Calculations on an Y_Zr-Cl_O pair in monoclinic zirconium oxide (P21/c) (charge +1, spin 1/2, on the O site with 3 Zr at a mean 2.09 Å, about C1 symmetry, nucleus: Zr with 6 O at 2.02 to 2.30 Å and 1 Cl at 2.47 Å, 2.3 Å from the atom with the most spin) with DFT-HSE06 (remark: this charge is never the stable one; the isotropic part lacks core polarization) yield an axial hyperfine parameter b of ⁹¹Zr (defined by A∥ = a + 2b) of -0.38 MHz.